Simulation summary

Within DFT (r2SCAN), Ru$_{3}$CuGa$_{4}$ (R-3m, #166) (at p = 12 GPa) is found to have an average DOS within approximately ±0.2 eV of the Fermi level of 0.231 states/eV per atom.

Ni2PdSn2 (P3m1) was studied in SCAN, where its average DOS within approximately ±0.2 eV of the Fermi level equals 0.430 states/eV per atom.